First-principles data

When oxygen vacancy near the a-Al₂O₃/a-InGaZnO₄ interface (z = 0.7 Å into a-InGaZnO₄ (z = 0 at interface 2), bonding neighbors: 1 Al, 1 Ga, 1 In) is calculated with TASK (remark: one site in one model; one charge is only metastable; the glass itself may hold the carrier; not converged with the cell's size; a lower structure may be missing; the same calculation in HSE06 missed its lab check), the Et − Ev (+2/+1), a-InGaZnO₄ is 3.36 eV.
We ran B2GP-PLYP-D3(BJ)//ωB97X-D3(BJ) on the dissociative attachment of a free electron to OsOF₂ (gas phase, products OsOF⁻ and F) (remark: not checked against measurements) and found that its thermochemical threshold Eth(0 K) is 2.02 eV.
When the antipolar Pbca phase of ZrO₂ with Y substituted on 6.25% of the cation sites and 1.56% of the O sites vacant for charge compensation (on a (001) polar-phase template at +1% epitaxial strain, in its own energetically favored orientation, one Zr₃₀Y₂O₆₃ quasirandom configuration) is calculated with PBEsol (remark: not checked against measurements), the film energy relative to the polar orthorhombic phase (Pca2_1) film is -10.0 meV per formula unit.
When the CF/Ir(211) adsorption system is calculated with rev-vdW-DF2, the shortest C–Ir bond length between adsorbate and surface is 2.00 Å and the d_C–F of the adsorbed species is 1.34 Å.
When intact adsorbed imidazole on clean TiN(100) slab (surface concentration Γ = 0.86 nm⁻²) is calculated with r2SCAN on r2SCAN+rVV10 geometries, the Φ (with adsorbate) is 1.50 eV.
We ran r²SCAN on Sn_Ga at the Ga core of the Lomer edge dislocation in gallium phosphide GaP (F-43m) (Burgers vector 1/2⟨110⟩, line along ⟨110⟩, glide plane (001), core structure: 5/7 ring, one defect per 15.4 Å of line) (remark: this method missed its lab check in Si; includes the potential of a charged line, which depends on the cell; the crystal between the cell's cores is strongly sheared) and found that its segregation energy to the dislocation for charge state +1, sign chosen so that positive means attraction is 0.93 eV.
We ran B2GP-PLYP-D3(BJ)//ωB97X-D3(BJ) on the gas-phase dissociative ionization e⁻ + SiMe3(dmae) → SiMe2(dmae)⁺ + CH3 + 2 e⁻ (dmae: 2-dimethylaminoethoxo) (remark: not checked against measurements) and found that its thermochemical threshold Eth(0 K) is 7.60 eV.
We ran r2SCAN+rVV10 on wurtzite GaN with B on 16.7% of the cation sites ((0001) film at -3% biaxial strain, one quasi-random Ga40B8N48 cell, single domain) and found that its piezoelectric tensor component e33 at fixed internal coordinates is -1.01 C/m², its e33^int is 0.76 C/m² and its clamped-ion C33 is 556 GPa.
We ran transition-state theory on optB88-vdW//r2SCAN+rVV10 on the reaction Hf(NMe2)4 → C8H23HfN4* + H* (by C-H scission; Hf(NMe2)4 = tetrakis(dimethylamido)hafnium) at a full inhibitor layer of methanesulfonic acid (bound by MeSO3H → CH3SO3* + ½ H2; 5.7 per nm²) on clean Ru(0001) surface (1.57 nm² surface unit cell, gas-phase pressure of 10 Pa) (remark: not checked against measurements; a product has no bond to the surface, and might desorb; an inhibitor lifts off the surface, over an unknown barrier; includes a rearrangement of the surface; the inhibitors move aside, over an unknown barrier; with estimated vibrations) and found that its log10 kr (reverse reaction, kr in s⁻¹) at 250 °C is -3.9.
When the product complex of the gas-phase ligand exchange RuF5 + SiH2Cl2 → RuClF4 + SiH2ClF (quartet) is calculated with PBE0-D3(BJ)//ωB97X-D3(BJ) (remark: not checked against measurements), the enthalpy minus the summed enthalpies of the isolated reactants, all at 298 K is -130.4 kJ/mol.
We ran harmonic transition-state theory on rev-vdW-DF2 on Al(N(CH₃)₂)2(acac)* → Al(N(CH₃)₂)(acac)* + N(CH₃)₂* on the Al/Sc-terminated Al₃Sc(111) surface (acac: acetylacetonate) (remark: this method missed its lab check on barriers) and found that its log₁₀ of the forward rate constant kf (s⁻¹) at 200 °C is 3.8, its log₁₀ of the forward rate constant kf (s⁻¹) at 300 °C is 5.5, its log₁₀ of the forward rate constant kf (s⁻¹) at 400 °C is 6.7, its log10 kb (s⁻¹ per site, unit coverages) at 300 °C is 4.4 and its log10 of the reaction probability per incident gas molecule at 300 °C is 0.0.
When the reaction Mg* + BF3(g) → [1 B in Mg's place, with 1 F adsorbed]* + MgF2(g) at a top Mg atom (originally bonded to 5 O) on bare (100) facet of MgO (1.41 nm² surface cell) is calculated with r2SCAN+rVV10 (remark: not checked against measurements), the ΔE_conv is 3.16 eV.
When an O atom (bonded to 3 In; 2.78 Å from the defect) at interstitial H (charge -1; as a hydroxyl; nearest metals Zn at 2.4 Å, Ga at 2.5 Å, Ga at 2.6 Å, In at 2.8 Å and Ga at 2.8 Å) in amorphous In-Ga-Zn oxide (In:Ga:Zn = 2:1:2) is calculated with r²SCAN (remark: not checked against measurements; a learned potential made the glass; the structure isn't a minimum in HSE06; it may ionize in a larger cell; metals trap two of the electrons, and in HSE06 such forms are almost never as stable as charge +1; includes a lasting rearrangement of the glass; without the cell's charged background, about 0.2 eV higher per unit of positive charge; with the core hole its sign may differ), the O 1s binding energy shift in the initial-state approximation, relative to the O mean in the pristine film is -0.42 eV and the initial-state oxygen 1s core-electron binding energy minus that of the same atom without the defect is 0.15 eV.
When an In atom (bonded to 6 O; 3.16 Å from the defect) at an O vacancy holding two H (charge 0; as two H on metals; the missing O was bonded to 3 In; nearest metals In at 2.0 Å, In at 2.2 Å, In at 2.5 Å, Zn at 2.6 Å and In at 3.6 Å) in amorphous mixed oxide of indium, gallium and zinc in the atomic proportions 3:1:1 is calculated with LAK on r2SCAN geometries (remark: such values missed their lab check, which had only other elements; a learned potential made the glass), the QCC C_Q for In-115 is 68 MHz.
We ran r²SCAN on interstitial oxygen in intermetallic TiAl (P4/mmm) (1 bar O₂ atmosphere, in the absence of compound formation) (remark: not checked against measurements; run without spin, though r2SCAN would give the crystal moments; beyond the dilute limit, so only a formal value) and found that its log10 of the oxygen solubility (atoms per host atom) at 100 °C is 44.5, its log10 of the oxygen solubility (atoms per host atom) at 400 °C is 22.5 and its log10 of the oxygen solubility (atoms per host atom) at 800 °C is 12.5.
When copper diffusion via vacancies in tungsten carbide W₂C (P-31m) (replacing tungsten, paired with a vacancy on the W sublattice, rich limits from elemental solids or vacancy formation energy falling to zero, secondary compounds ignored) is calculated with optB86b-vdW on r2SCAN geometries (remark: the same calculation in r2SCAN missed its lab check; diffusion in real samples may be far faster), the Ea for diffusion, equilibrium cv, W-rich is 4.29 eV and the Ea for diffusion, equilibrium cv, C-rich is 4.21 eV.
We ran LDA on polar orthorhombic (Pca21) HfO2 with Er on 12.5% of the cation sites and compensating vacancies on 3.12% of the O sites (stress-free, one quasi-random Hf28Er4O62 cell, single domain, axis 1 the long one and 3 along the polarization as counted from fluorite) (remark: not checked against measurements) and found that its e33 piezoelectric coefficient is -0.77 C/m², its e31 piezoelectric coefficient is 0.31 C/m², its e32 piezoelectric coefficient is -0.97 C/m², its e15 piezoelectric coefficient is 0.33 C/m² and its e24 piezoelectric coefficient is 0.80 C/m².
When a Zn atom (bonded to 4 O at 1.91 to 2.08 Å) in amorphous In-Ga-Zn oxide (In:Ga:Zn = 4:2:3) (defect-free, quenched sample 4) is calculated with HSE06 on r2SCAN geometries (remark: such values missed their lab check; a learned potential made the glass), the C_Q (e²qQ/h) of ⁶⁷Zn is -20.9 MHz.
When (cyclopentadienyl)tris(dimethylamido)zirconium adsorbed on a full inhibitor layer of aniline (bound by aniline → C6H6N* + ½ H2; 2.0 per nm²) on clean W(110) surface (1.48 nm² supercell) is calculated with rev-vdW-DF2//r2SCAN+rVV10 (remark: not checked against measurements; its electronic state is in doubt), the molecular ΔE_ads (negative for binding) is -0.96 eV.
We ran r²SCAN on C on Si's site next to P on Si's site in α-quartz SiO2 (P3221) (charge +1) and found that its Bader effective charge of an individual O atom at a distance of 0.8 Å from the defect center is -1.47 e, its Bader effective charge of an individual O atom at a distance of 2.0 Å from the defect center is -1.36 e, its ⟨q_Bader⟩ over 2 O atoms at 2.4 Å from the defect centre is -1.37 e, its Bader effective charge of an individual O atom at a distance of 2.5 Å from the defect center is -1.59 e, its Bader effective charge of an individual O atom at a distance of 2.9 Å from the defect center is -1.58 e and its Bader effective charge of an individual O atom at a distance of 3.1 Å from the defect center is -1.59 e.
We ran a collision-limit estimate on r2SCAN-D4//PBE0-D3(BJ) on the gas-phase reaction BiH2(OiPr) → BiH2 + OiPr (remark: not checked against measurements) and found that its maximum possible log10 k∞ at 200 °C, k∞ in s⁻¹ is -5.7, its maximum possible log10 k∞ at 300 °C, k∞ in s⁻¹ is -1.5 and its maximum possible log10 k∞ at 400 °C, k∞ in s⁻¹ is 1.4.
We ran PBEsol on the band of the Ge-H stretch of GeH bonded to two Ge and two Si (one mode per cell) at the reacting site after the step GeH3* → GeH* + H2(g) (at two bonded surface atoms (Ge-GeH3 and Ge-H)) on otherwise H-saturated Si(110) surface (cell area 1.3 nm²) (remark: the product may have lower forms) and found that its vibrational frequency in the harmonic approximation is 1980 cm⁻¹.
When gaseous Si(OMe)4⁺ (doublet, cation of: tetramethoxysilane) is calculated with ωB97X-D3(BJ), the Hirshfeld partial charge on silicon is 0.63 e, the lowest Hirshfeld charge on a single methoxo ligand is -0.02 e, the max. Hirshfeld charge per OMe ligand is 0.20 e, the Hirshfeld spin population on the Si atom is 0.01, the lowest Hirshfeld spin population among the individual methoxo ligands is 0.01 and the highest sum of Hirshfeld atomic spin populations over one methoxido ligand is 0.49.
When antifluorite Ir₂P is calculated with TASK (remark: not checked against measurements; the lattice has imaginary phonons at 295 K in one or more functionals), the Sharvin conductance per unit area through the (001) plane is 0.796 ×10¹⁵ S/m², the Sharvin conductance per unit area through the (110) plane is 0.823 ×10¹⁵ S/m², the Sharvin conductance per unit area through the (111) plane is 0.844 ×10¹⁵ S/m² and the ballistic conductance per area, mean over all planes is 0.819 ×10¹⁵ S/m².